Calculated properties

crystal & space group & method & remark & result \\
\hline
Zn$_{3}$STe$_{2}$ & P-3m1 & r2SCAN meta-GGA & - & cell volume per atom 21.0 Å³/atom \\
MgCaAuAg & F-43m & MS0 & - & density of states N(E) averaged over approximately E$_{F}$ ± 0.2 eV 0.424 states/eV per atom; average Fermi velocity 8.898 10⁵ m/s \\
FeMn$_{2}$Pt$_{2}$Ni$_{4}$ & Immm & BLYP & not the ground state & net magnetization 1.12 μ_B/atom \\
Ni$_{6}$Ge$_{2}$Si & P-62m & PET-OMat-S (machine-learned potential) & - & cell volume per atom 11.7 Å³/atom \\
Mn & R-3m & PET-OMAD-S (machine-learned potential) & without LO-TO splitting & highest phonon wavenumber at q = 0 (without LO–TO splitting) 298 1/cm \\
Y2Sc2CAs2 & I4/mmm & OFR2 & - & density of states N(E) averaged over approximately E$_{F}$ ± 0.2 eV 0.854 states/eV per atom \\
Ba2LaBiO6 & R-3 & WC & - & m$_{e}$* 0.50 m_0 \\
NiAgCu$_{3}$Al$_{2}$ & Cm & r2SCAN meta-GGA & - & E$_{form}$ -0.19 eV per atom \\